First-principles data

Within r2SCAN meta-GGA, SrAu3In3 in Pmmn is found to have a bulk elastic modulus of 72 GPa.

HfFe4B in P6/mmm was studied in r2SCAN meta-GGA, where its site-projected magnetic moment of B equals -0.14 Bohr magnetons.

BiAlSe2 in R-3m was studied in r²SCAN+rVV10, where its Se quadrupolar asymmetry parameter ηQ equals 0.00.

Within HSE06 hybrid DFT, Ba2Ag2TeSe2 in C2/m is found to have a calculated direct gap Eg^dir of 1.71 eV, a calculated band gap with SOC of 1.58 eV and a calculated smallest same-k valence-to-conduction gap with SOC of 1.58 eV.